First-principles data

crystal; symmetry; case; theory; result
Hg3SnS4; Pm-3m; -; LDA; E_f -0.59 eV atom⁻¹
cubic Hg3BeS4; P-43m; 0.5 GPa; HSE06; "strong-absorption onset (α = 10 μm⁻¹) 2.961 eV; reflectance at 589 nm 20.09 %; refractive index n (λ = 589 nm) 2.610; refractive index n (λ = 193 nm) 2.598; imaginary part of the refractive index at 193 nm 1.054"
orthorhombic W5Nb2Ta; Fmmm; -; WC; density of states N(E) averaged over approximately E_F ± 0.4 eV 0.530 states/eV per atom
monoclinic B2Al3AsSb4; Cm; -; r2SCAN; "density ρ 4.687 g/cm^3; mean NN distance 2.370 Å; lattice constant a 21.03 Å; b-axis lattice constant 4.008 Å; c-axis lattice parameter 5.810 Å; conventional unit cell angle β 105.9 deg"
KTaO2; R3m; -; PBEsol; Debye characteristic temperature from elastic data 480.7 K
cubic PtNiCoTa; F-43m; -; PBEsol; "density of states N(E) averaged over approximately E_F ± 0.2 eV 0.632 states/eV per atom; Fermi-surface average of v_F 3.073 10⁵ m/s"
rhombohedral BiLaCa2O6; R-3; -; HSE06; E_f -2.44 eV atom⁻¹
Mg3RuPd2Pb3; P-62m; -; PET-OMAD-S (machine-learned potential); E_f -0.22 eV atom⁻¹